Calculated properties

At the r2SCAN meta-GGA level, a Rh interstitial (Rh_i) in Rh2Si (#62) (remark: a host atom left its site as it relaxed; may depend on the cell's size; another form has nearly the same energy) shows an Ω_rel (supercell size: 192 sites) of 22.4 Å3, a nearest defect atom–Si distance of 2.20 angstrom and a Bader charge of the Rh defect atom of -0.74 e.
At the PBEsol ΔSCF on r²SCAN+rVV10 geometries level, a C atom (in C8H8O2Ru; bonded to O and Ru; one of 2 alike) of the adsorbed product of the step Ru(chd)(CO)3 → Ru(chd)(CO)2* + CO (chd = 1,3-cyclohexadiene) on hydroxylated monoclinic HfO2(-111), with 2.3 terminal OH and 2.3 bridging OH per nm² (coverage 0.76 per nm²) (remark: its lab check passed, but had no case like this; the product may have lower forms) shows a C 1s binding energy (referenced to the vacuum level of the adsorbate-free surface, calibrated to one measured line) of 291.84 eV.
According to ωB97X-D3(BJ), the reactant complex of the gas-phase ligand exchange RuOF4 + AlH3 → RuH(O)F3 + AlH2F (singlet) has an entropy minus the summed entropies of the isolated reactants, all at 1 bar and 298 K of -119.2 J/(mol K) and a Hirshfeld group charge Q of the atoms originating from the first reactant of 0.25 e.
At the ωB97M-V//ωB97X-D3(BJ) level, the gas-phase fragmentation of WCl3Br⁺ to Br⁺ and neutral WCl3 (remark: not checked against measurements) shows a fragmentation energy at 0 K of 6.63 eV.
According to r²SCAN-D4/SMD//B3LYP-D4 with no outer waters, the reaction [Ge(OH)5]⁻ + C2H4O2 ⇌ [Ge(C2H3O2)(OH)4]⁻ + H2O in aqueous solution (ligand, in any protonation state: acetate) (remark: not checked against measurements, and ωB97M-V/SMD's mean absolute error on binding constants is 8.1 log units) has a log10 equilibrium constant (25 °C) of 5.1.
At the PBE0-D3(BJ)//ωB97X-D3(BJ) level, the unimolecular gas-phase decomposition of HCNH to NH + CH (parent molecule: iminomethyl radical) (remark: not checked against measurements) shows a 0 K bond dissociation energy of 7.12 eV.
At the PBEsol on r²SCAN geometries level, Pt substituting for N (Pt_N) in TiAlN2 (#141) (chemically ordered alloy) (remark: not checked against measurements) shows a defect formation energy of dissolved Pt, chemical potentials set by bulk Pt and N2 of 8.19 eV.
According to r²SCAN-D4/SMD//B3LYP-D4, Ge–Si oxidation by HO2⁻(aq) in SiGe modeled as the Ge(SiH3)3-SiH3 cluster (stepwise oxidative pathway, 1 M etchant, 3 added explicit waters) (remark: this method missed its lab check; the vibrations don't confirm a saddle) has a ΔG_TS1 relative to the sum of the isolated reactants (Si–O bond making, T = 25 °C) of 34.7 kJ/mol.
At the ωB97X-D3(BJ) level, the transition state of the gas-phase protolysis WF6 + (CH3)2NNH2 → W(CH3N(CH3)NH)F5 + HF (singlet path) shows an imaginary frequency magnitude of 838 1/cm and a Hirshfeld group charge Q of the atoms originating from the first reactant of -0.43 e.
According to harmonic transition-state theory on r²SCAN+rVV10//rev-vdW-DF2, *CCHCHCHC + *O → *CCHCCHC + *OH on Co(0001) (remark: the same calculation in rev-vdW-DF2 missed its lab check on barriers; its magnetic state may differ from rev-vdW-DF2's) has a log10 of the forward rate coefficient in s⁻¹ per surface site at 200 °C, for unit coverages of the reactants of -5.4, a log10 of the forward rate coefficient in s⁻¹ per surface site at 300 °C, for unit coverages of the reactants of -2.3, a log10 of the forward rate coefficient in s⁻¹ per surface site at 400 °C, for unit coverages of the reactants of 0.0 and a log10(k_rev/s⁻¹) at 300 °C, per site at unit coverages of 4.9.
At the r²SCAN on HSE06 geometries level, an O–H defect pair (O_i–H_i) in α-Al2O3 (#167) (charge 0, spin 1/2, about C1 symmetry, nucleus: Al with 6 O at 1.82 to 2.04 Å, 2.31 Å from the atom with the most spin) (remark: this charge is never the stable one) shows a ²⁷Al quadrupolar coupling constant of 6.31 MHz and a spin-up minus spin-down electron count in the atom's Voronoi cell of -0.005 electrons.
According to r²SCAN+rVV10//rev-vdW-DF2, I atom transfer from adsorbed SiFI to the Si-terminated (112) surface of tetragonal MoSi2, leaving SiF* (remark: the same calculation in rev-vdW-DF2 missed its lab check) has an activation energy (E_a) relative to the adsorbed reactant state of 0.10 eV.
According to DFT-LDA, monoclinic (P21/c) Hf0.5Zr0.5O2 with Ti on 37.5% of the cation sites (stress-free, one quasi-random Ti12Hf10Zr10O64 cell) (remark: not checked against measurements) has a minimum pseudocubic lattice parameter of 4.946 angstrom, a length of the middle pseudocubic axis of 5.045 angstrom and a max(a_pc, b_pc, c_pc) of 5.147 angstrom.
At the r²SCAN ΔSCF on HSE06 geometries level, an N atom (bonded to 3 Si at 1.74 to 1.82 Å; 4.8 Å into the amorphous Si3N4 from the interface) in a stack of Si3N4 on GaN(1-100) (remark: atoms' shifts narrowly missed their lab check; one small model of the interface; includes this model's interface dipole) shows a N 1s XPS peak shift toward higher binding energy from the average position inside the GaN of -0.12 eV.
According to DD-r²SCAN, a vacancy–F defect pair (V_Ga–F_N) in wurtzite GaN (#186) (total magnetic moment 1 μB for q = +2 and 2 μB for q = +1) (remark: the spin is unsure; may be a broken-symmetry spin state) has a total mass-weighted distortion ΔQ (+2/+1) of 1.94 amu^½ Å and a maximum ionic displacement between the +2 and +1 charge states of 0.19 angstrom.
At the one-shot HSE06 on r²SCAN+rVV10 orbitals and geometries level, a free-standing (011) film of 8 cation layers cut from monoclinic (P21/c) Hf0.5Zr0.5O2 (Hf and Zr in alternate planes, at +3% biaxial strain, bare) (remark: not checked against measurements; the k-mesh can miss a band edge) shows an ionization energy of the surface with the higher vacuum level of 7.08 eV, an E_vac − E_VBM at the surface with the lower E_vac of 7.01 eV, an E_EA on the high-vacuum-level side of the film of 1.80 eV, a lower-vacuum-level-side electron affinity of 1.73 eV and a theoretical band-gap energy (counting any surface states) of 5.3 eV.
According to rev-vdW-DF2, Al(Me-amd)I adsorbed on Al/Co-terminated CoAl(110) (Me-amd: N,N'-dimethylacetamidinate) (remark: a bond is so stretched that an adsorbate may be little more than its pieces) has a length of the Al–C bond in the adsorbed state of 2.36 angstrom and a C-C bond length of the adsorbed species of 1.49 angstrom.
According to scalar-relativistic ωB97M-V, the chromium–silver neutral-atom pair in isolation (lowest state found, E(AB) − E(A) − E(B)) (remark: not checked against measurements) has an E_int at R = 0.6 Å of 1017.5 eV, an E_int at R = 0.7 Å of 564.2 eV, an E_int at R = 0.8 Å of 329.5 eV, an E_int at R = 0.9 Å of 201.7 eV, an E_int at R = 1 Å of 127.6 eV and an E_int at R = 1.1 Å of 82.45 eV.
At the r2SCAN meta-GGA level, the polar Pca2₁ phase of Hf0.5Zr0.5O2 with 6.25 cat.% Y and compensating vacancies on 1.56% of O sites (coherently strained (001) film, -3% biaxial, disorder represented by one Hf15Zr15Y2O63 quasirandom cell, single ferroelectric domain, 1-axis long, 3-axis parallel to the fluorite-referenced polarization) (remark: not checked against measurements) shows a stiffness tensor element c11 of 450 GPa, a stiffness tensor element c22 of 392 GPa, a stiffness tensor element c33 of 428 GPa, a stiffness tensor element c23 of 157 GPa, a stiffness tensor element c13 of 146 GPa and a stiffness tensor element c12 of 213 GPa.
At the r2SCAN meta-GGA level, Sn replacing Si at the (110) twin boundary in NiSi with the MnP structure (substitutional at the most open Si site, one solute per 0.68 nm²) (remark: not checked against measurements) shows a ΔE_seg from a substitutional site in bulk NiSi (negative = attractive) of -0.12 eV.
At the r²SCAN+rVV10 level, AlMe2Cl adsorbed on fluorinated wurtzite ZnO(0001), with 5.6 bridging F per nm² (coverage 0.92 per nm², reacted: split into AlC2H6 (on F and Zn) and Cl (on Zn), 1 Al-Cl bond opened) (remark: not checked against measurements; the slab has an unscreened polarization field; counts from the monomer, though the vapour can be largely dimers; other products may be lower) shows a reactive chemisorption energy, gas-phase reference (negative = exothermic) of -3.56 eV.
According to CCSD(T)//ωB97X-D3(BJ), the gas-phase dissociative ionization e⁻ + MnO3Cl → MnO3⁺ (rearranged) + Cl + 2 e⁻ (remark: not checked against measurements; a large triples correction) has a thermochemical reaction threshold ΔE(0 K) of 14.53 eV.
According to ωB97M-V/SMD//B3LYP-D4 with 12 explicit outer waters, the aqueous half-reaction [Co(NH3)2(H2O)4]³⁺ + e⁻ ⇌ [Co(NH3)2(H2O)4]²⁺ (remark: the method's mean absolute error on like measurements is 0.19 V) has a standard electrode potential vs SHE of 1.34 V.
According to HSE06 on r²SCAN+rVV10 geometries, tetragonal Hf0.5Zr0.5O2 in P42/nmc with Ge at 6.25% of the cation sites and uncompensated O vacancies at 3.12% of the O sites (fully relaxed Hf15Zr15Ge2O62 supercell, one special quasi-random structure) (remark: not checked against measurements) has a highest occupied state relative to that of the ferroelectric Pca2_1 phase (anion alignment) of 0.35 eV and an E_CBM − E_CBM(polar Pca21 phase), aligned at the anions of 0.65 eV.